Calculated properties

When MoSeTe (No. 160) is calculated with PET-OMat-S+D3(BJ) (machine-learned potential), the elastic stiffness constant C44 is 21.61 GPa and the Poisson's ratio νH in the Hill approximation is 0.216. We ran SevenNet-l3i5 (machine-learned potential) on Mn2ZrTiO6 (R3) (remark: not the ground state) and found that its elastic stiffness constant C44 is 40.09 GPa, its Poisson's ratio νH in the Hill approximation is 0.349, its longitudinal acoustic velocity (polycrystalline average) is 6.686 km s⁻¹, its transverse acoustic velocity vT in polycrystalline form is 3.223 km s⁻¹ and its Debye characteristic temperature from elastic data is 471.3 K. We ran SevenNet-0 (machine-learned potential) on Sr2NbSnO6 (P4/mmm) and found that its elastic stiffness constant C44 is 52.73 GPa. We ran PET-MAD-S 1.6 (machine-learned potential) on LiNa4H5 (No. 139) and found that its elastic stiffness constant C44 is 25.01 GPa.